Computed values

Compound	Symmetry	Case	Method	Remark	Result
rhombohedral bismuth selenide	No. 166	vanadium substituting for bismuth, 1/14 substitution	r²SCAN+rVV10	-	net spin magnetisation per cell 2 Bohr magnetons
monoclinic tungsten trioxide	No. 14	scandium substituting for tungsten (site 1 of 2), 1/8 substitution	LDA	doubtful	net spin magnetisation per cell 0.066 Bohr magnetons; maximum local spin moment 0.033 Bohr magnetons
Cd1 Mg1 O4 Zn2	No. 111	neutral zinc vacancy, calculated in a cell of 32 atoms	r²SCAN+D3(BJ)	-	net spin magnetisation per cell 2 Bohr magnetons; maximum local spin moment 0.313 Bohr magnetons
CaCdPH	P63mc	neutral Cd vacancy, 32-atom cell	DSH	doubtful: the moment doesn't fit the electron count, so bands are partly filled on this k-mesh	net spin magnetisation per cell 0.999 Bohr magnetons; maximum local spin moment 0.188 Bohr magnetons
arsenic monosulfide (AsS)	No. 19	phosphorus substituting for sulfur (site 1 of 2), 1/16 substitution	r²SCAN+D3(BJ)	-	net spin magnetisation per cell 1 Bohr magnetons; maximum local spin moment 0.425 Bohr magnetons
K2YScTe4	P2/m	neutral Y vacancy, 32-atom cell	TM	doubtful: the moment doesn't fit the electron count, so bands are partly filled on this k-mesh	net spin magnetisation per cell 2 Bohr magnetons; maximum local spin moment 0.221 Bohr magnetons
chalcopyrite CuBS$_2$	-	zirconium substituting for copper, 1/10 substitution	r²SCAN+D3(BJ)	doubtful: the moment doesn't fit the electron count, so bands are partly filled on this k-mesh	net spin magnetisation per cell 2.56 Bohr magnetons; maximum local spin moment 0.948 Bohr magnetons
Cd1 Hg1 Mg1 S3	No. 156	gallium substituting for mercury (site 2 of 2), 1/6 substitution	mTASK	doubtful: the moment doesn't fit the electron count, so bands are partly filled on this k-mesh	net spin magnetisation per cell 0.591 Bohr magnetons; maximum local spin moment 0.085 Bohr magnetons
K1 La1 O6 Ti2	No. 123	nitrogen substituting for oxygen (site 3 of 3), x_N = 16.7%	AM05	-	net spin magnetisation per cell 1 Bohr magnetons; maximum local spin moment 0.623 Bohr magnetons
Pt4 Se8 Te2 Ti1	No. 156	neutral selenium antisite on the platinum site (site 3 of 4), calculated in a cell of 45 atoms	HSE06+D3(BJ)	-	net spin magnetisation per cell 0.166 Bohr magnetons; maximum local spin moment 0.066 Bohr magnetons
zinc orthotitanate (Zn$_2$TiO$_4$)	No. 227	aluminum substituting for zinc, 1/8 substitution	GGA-PBEsol	-	net spin magnetisation per cell 1 Bohr magnetons; maximum local spin moment 0.209 Bohr magnetons
Be1 O6 V2	No. 5	neutral vanadium self-interstitial, calculated in a cell of 36 atoms	r²SCAN+D3(BJ)-ATM	-	net spin magnetisation per cell 5 Bohr magnetons
Hg1 S3 Te1 Zn3	No. 160	neutral zinc vacancy (site 2 of 3), calculated in a cell of 32 atoms	GGA-PBEsol	doubtful	net spin magnetisation per cell 0.208 Bohr magnetons; maximum local spin moment 0.026 Bohr magnetons
wurtz-stannite Cu$_2$HgSiS$_4$	-	titanium substituting for mercury, 1/4 substitution	optB88-vdW	-	net spin magnetisation per cell 1.926 Bohr magnetons; maximum local spin moment 1.663 Bohr magnetons
Cd7 Se1 Te7 Zn1	No. 8	antimony substituting for tellurium (site 3 of 7), 1/21 substitution	r²SCAN+D3(BJ)	doubtful: the moment doesn't fit the electron count, so bands are partly filled on this k-mesh	net spin magnetisation per cell 0.556 Bohr magnetons; maximum local spin moment 0.126 Bohr magnetons
calcium molybdate (CaMoO$_4$)	No. 141	vanadium substituting for molybdenum, 1/6 substitution	r²SCAN	-	net spin magnetisation per cell 1 Bohr magnetons; maximum local spin moment 0.239 Bohr magnetons